DFT results

Compound & Case & Theory & Remark & Shortest S-Rh distance [Å] & Bader charge of the S solute [e] & Expansion normal to the boundary, relative to the clean one [Å] \\
\hline
S at the Σ5 (210)[001] symmetric tilt grain boundary in fcc Rh & solute in interstitial positions, 6.19 per nm² of boundary area & r2SCAN meta-GGA & the solute changed the boundary's structure & 2.23 & -0.34 & 1.13 \\